Simulation summary

- Ir7Sn [Fm-3m], +2.4% uniaxial strain along [110], other dimensions held: r2SCAN mean nearest-neighbor separation 2.760 Å, shortest bond length from Ir to its first coordination sphere 2.760 Å, longest Ir–X distance (X = first-shell neighbor) 2.826 Å
- La4OsRhFe2Si8 [Cm], +1.5% biaxial strain in the (001) plane, other dimensions held: r2SCAN mean nearest-neighbor separation 2.579 Å, shortest bond length from Rh to its first coordination sphere 2.348 Å, longest Rh–X distance (X = first-shell neighbor) 2.412 Å
- InGaAl3Sb5 [Cm], +1.6% biaxial strain in the (001) plane, other dimensions held: r2SCAN mean nearest-neighbor separation 2.710 Å, shortest bond length from In to its first coordination sphere 2.824 Å, longest In–X distance (X = first-shell neighbor) 2.861 Å
- Sn2CdBr6 [P-31m], on the lattice of Pb2CdBr6: r²SCAN+rVV10 mean nearest-neighbor separation 2.856 Å, average distance from the Sn site to its 6 nearest neighbors 3.004 Å
- TiCu2 [Cmcm], +1.5% uniaxial strain along [001], other dimensions held: r2SCAN mean nearest-neighbor separation 2.570 Å, shortest bond length from Ti to its first coordination sphere 2.570 Å, longest Ti–X distance (X = first-shell neighbor) 2.958 Å
- MnCr4Al [F-43m], on the lattice of WCr4Al: r2SCAN mean nearest-neighbor separation 2.499 Å, average distance from the Mn site to its 16 nearest neighbors 2.819 Å
- SnSSe [P63mc], +3% biaxial strain in the (0001) plane, other dimensions held: r²SCAN+D3(BJ) mean nearest-neighbor separation 2.662 Å, shortest bond length from S to its first coordination sphere 2.636 Å, longest S–X distance (X = first-shell neighbor) 2.636 Å
- ordered In0.75Al0.25Sb [P2/m], +2.4% shear strain between [100] and [010]: PBEsol mean nearest-neighbor separation 2.907 Å, shortest bond length from Al to its first coordination sphere 2.850 Å, longest Al–X distance (X = first-shell neighbor) 2.885 Å
- BaCuZn2 [Cmcm], +1.5% uniaxial strain along [100], other dimensions held: r2SCAN mean nearest-neighbor separation 2.680 Å, shortest bond length from Zn to its first coordination sphere 2.519 Å, longest Zn–X distance (X = first-shell neighbor) 2.756 Å
- In2GaSe2S [P3m1], +1.2% shear strain between [1-100] and [0001]: r²SCAN+D3(BJ) mean nearest-neighbor separation 2.543 Å, shortest bond length from Ga to its first coordination sphere 2.496 Å, longest Ga–X distance (X = first-shell neighbor) 2.618 Å
- graphite (carbon) [P63/mmc], +4.5% shear strain between [11-20] and [0001]: r²SCAN+rVV10 mean nearest-neighbor separation 1.418 Å, shortest bond length from C to its first coordination sphere 1.418 Å, longest C–X distance (X = first-shell neighbor) 1.418 Å
- SnPt2S4Se2 [P3m1], +1.5% biaxial strain in the (0001) plane, other dimensions held: HSE06+D3 mean nearest-neighbor separation 2.481 Å, shortest bond length from Sn to its first coordination sphere 2.567 Å, longest Sn–X distance (X = first-shell neighbor) 2.661 Å
- V4GaPb [P4/mmm], on the lattice of V4GaGe: r2SCAN mean nearest-neighbor separation 2.546 Å, average distance from the Pb site to its 10 nearest neighbors 2.744 Å
- ordered Ge1.5Si1.5C [Pm], +1.5% biaxial strain in the (001) plane, other dimensions held: r2SCAN mean nearest-neighbor separation 2.006 Å, shortest bond length from C to its first coordination sphere 1.580 Å, longest C–X distance (X = first-shell neighbor) 1.580 Å
- niobium pentoxide (Nb2O5) [C2/m], +1.12% shear strain between [100] and [010]: HSE06 mean nearest-neighbor separation 1.843 Å, shortest bond length from Nb to its first coordination sphere 1.805 Å, longest Nb–X distance (X = first-shell neighbor) 2.121 Å
- Mg2SnCdSe4 [C2/m], +1.5% biaxial strain in the (010) plane, other dimensions held: HSE06 mean nearest-neighbor separation 2.807 Å, shortest bond length from Se to its first coordination sphere 2.758 Å, longest Se–X distance (X = first-shell neighbor) 2.989 Å
- HfZr2S3Se3 [Cm], +1.6% biaxial strain in the (001) plane, other dimensions held: r²SCAN+D3(BJ) mean nearest-neighbor separation 2.601 Å, shortest bond length from Zr to its first coordination sphere 2.572 Å, longest Zr–X distance (X = first-shell neighbor) 2.707 Å
- Hf3TaP4 [P3m1], on the lattice of Hf3ZrP4: r2SCAN mean nearest-neighbor separation 2.584 Å, average distance from the Ta site to its 6 nearest neighbors 2.582 Å
- ordered Mg0.25Zn0.75Se [P3m1], on the lattice of MgZn3S4: PBEsol mean nearest-neighbor separation 2.338 Å, average distance from the Se site to its 4 nearest neighbors 2.352 Å
- chalcopyrite silver aluminum sulfide [I-42d], +4.5% shear strain between [110] and [001]: HSE06 mean nearest-neighbor separation 2.331 Å, shortest bond length from Ag to its first coordination sphere 2.561 Å, longest Ag–X distance (X = first-shell neighbor) 2.596 Å
- Na2ZnSiS4 [Pc], on the lattice of Ag2ZnSiS4: r2SCAN mean nearest-neighbor separation 2.253 Å, average distance from the Na site to its 4 nearest neighbors 2.624 Å
- zirconium pentatelluride (ZrTe5) [Cmcm], -3% biaxial strain in the (001) plane, other dimensions held: r²SCAN+D3(BJ) mean nearest-neighbor separation 2.872 Å, shortest bond length from Te to its first coordination sphere 2.772 Å, longest Te–X distance (X = first-shell neighbor) 3.542 Å
- Ru2IrO6 [P-3m1], +1.6% biaxial strain in the (0001) plane, other dimensions held: r2SCAN mean nearest-neighbor separation 2.077 Å, shortest bond length from Ru to its first coordination sphere 2.074 Å, longest Ru–X distance (X = first-shell neighbor) 2.138 Å
- Pt3Sn [Pmmn], on the lattice of Ni3Sn: r2SCAN mean nearest-neighbor separation 2.574 Å, average distance from the Pt site to its 12 nearest neighbors 2.610 Å